Simulation summary

We ran r²SCAN+rVV10 on a polar o-phase (Pca21) HfO<sub>2</sub> (010) film with 2 layers of metal ions and vacuum on both sides (bare slab, in-plane cell relaxed, areas taken before relaxation, polar axis [001]) (remark: not checked against measurements; the film left that phase as it relaxed, and what it became depends on the search) and found that its slab energy in excess of the bulk crystal divided by the total area of both surfaces is 1.082 J m-2 and its relative energy with the bulk monoclinic (P21/c) phase set to zero is 933.7 meV per cation.